Computed values

| Compound | Symmetry | System | Theory | avg. NN distance r_NN [Å] | Minimum first-shell distance around Sb [Å] | Distance from Sb to its farthest first-shell neighbor [Å] |
|---|---|---|---|---|---|---|
| Ga2AlSb3 | P3m1 | +2% biaxial strain in (10-10), no Poisson relaxation | DFT (PBEsol) | 2.675 | 2.672 | 2.719 |